DFT results

- Hf1 S1 Se1 in P3m1: LAK (remark: doubtful: it includes the strain energy of another functional's geometry) energy of formation -1.64 eV/atom
- HfZr2C3 in P-3m1, on the lattice of HfTa2C3: DFT (PBE) mean distance to the nearest neighbour 2.261 Å, mean distance from the Zr site to its 6 nearest neighbours 2.271 Å
- CuPt-ordered InP₀.₅As₀.₅ in R3m: DFT-LDA volume 26.2 Å³/atom
- lithium cobalt bismuth oxide Li₂Co₃BiO₈ in R3̄m: DFT (PBEsol) density 6.034 g/cm³, mean distance to the nearest neighbour 1.916 Å, lattice constant a 5.709 Å, lattice constant c 15.43 Å, mean distance from the Bi site to its 6 nearest neighbours 2.192 Å
- scandium indium aluminum oxide ScIn₂AlO₆ in Cm: HSE03 calculated smallest direct gap 4.048 eV
- RuRhCo2 in Cmmm: DFT (PBE) density of states within about 0.2 eV of the Fermi level 1.335 states/eV per atom, mean Fermi velocity 3.600 10⁵ m/s, spin polarisation near the Fermi level -1.56 %, largest spin moment on one atom 0.925 μB
- titanium vanadium carbide TiVC₂ in R3̄m, -2% (112̄0) biaxial strain: GFN1-xTB (tight binding) energy relative to the unstrained cell 9.879 meV/atom, mean in-plane stress, positive in tension -8.914 GPa
- MgZnF4 in Cmmm, +1.6% uniaxial strain along [010]: DFT-LDA lowest optical phonon at the zone centre (negative if imaginary) 60.17 cm⁻¹